Calculated properties

triclinic Mg2Ag2Au5 in P-1, no. 2
functional: r2SCAN
abs. cross section per particle volume (small sphere in water, 400–700 nm): 29 μm²/μm³
abs. cross section per particle volume (small sphere in water, 700–1350 nm): 1.7 μm²/μm³

tetragonal Pt12Ga3Si in P4/mmm, no. 123
functional: r2SCAN
average volume per atom: 15 A^3/atom